Calculated properties

Q: What does GGA-PBEsol give for CsRbLi2Se2 (P4mm)?
A: The density is 3.988 g/cc, the average distance from each atom to its closest neighbor is 2.923 angstrom, the unit cell dimension a is 4.593 angstrom, the c is 7.701 angstrom and the average distance from the Rb site to its 9 nearest neighbors is 3.474 angstrom.